## Co(VO)₂(PO₄)₂·4H₂O (space group P1̄)
r2SCAN+U results
remark: without LO-TO splitting
highest Γ-point phonon frequency: 3518 cm^-1